DFT results

Crystal; Symmetry; Case; Method; Remark; Density of states within about 0.2 eV of the Fermi energy [states/eV per atom]
manganese monotelluride; No. 194; biaxial ε∥ = +2.4%, (0001) plane; TPSS; doubtful; 0.241
W₃Mo₄; No. 166; -; PBE; -; 0.778